DFT results

crystal; symmetry; case; theory; remark; result; lab value
Ir2Ni4In2BC; I4/mmm; -; optB88-vdW; -; density of states within about 0.2 eV of the Fermi level 0.551 states/eV per atom; -
N4NbTi3; Pmm2, #25; -; GAM; -; "density of states within about 0.2 eV of the Fermi level 0.474 states/eV per atom; spin polarisation near the Fermi level 30.55 %; largest spin moment on one atom 0.630 μB"; -
CuIrW2; Fmmm, #69; -; optB88-vdW; -; density of states within about 0.4 eV of the Fermi level 0.930 states/eV per atom; -
GaHf4InN2; P-6m2, #187; -; DFT (r2SCAN); -; "lattice constant a 3.220 Å; lattice constant c 14.30 Å; density 11.98 g/cm³; mean distance to the nearest neighbour 2.426 Å"; -
D022 Pd3Ta; -; -1.5% isotropic strain within the (001) plane; DFT (r2SCAN); without LO-TO splitting; top optical phonon 229 cm⁻¹; -
c-boron monoarsenide; -; -1.5% [001] uniaxial strain; hybrid DFT (HSE06); -; "density 5.289 g/cm³; mean distance to the nearest neighbour 2.060 Å; shortest distance from As to its first shell of neighbours 2.060 Å; longest distance from As to its first shell of neighbours 2.060 Å; mean transverse strain 0.305 %"; unstrained BAs (F-43m): density 5.22 g/cm³
Pt6TiZn; P4/mmm, #123; -; DFT-PBEsol; -; energy of formation -0.67 eV per atom; -
Be2Hg2STe3; Pmm2, #25; -1% isotropic strain within the (001) plane; evGW0@r2SCAN; -; calculated band gap 1.10 eV; -
Al5Ni; C2/m, #12; -; EAM (force field); -; volume 15.8 Å³ per atom; -
carbon dioxide; C2, #5; -3% biaxial strain in (001), no Poisson relaxation; HSE06+BSE; -; "binding energy of the lowest direct exciton 1.718 eV; energy of the lowest bright exciton 8.510 eV; refractive index at 589 nm with excitons 1.709"; unstrained CO2 (cubic): refractive index 1.4 (at 589 nm, solid CO2)
Hf5Pd3; P4/mmm, #123; -; r2SCAN-L; -; density of states within about 0.2 eV of the Fermi level 0.798 states/eV per atom; -
TiAgAl5; P4/mmm; -; DFT (LDA); -; density of states within about 0.2 eV of the Fermi level 0.388 states/eV per atom; -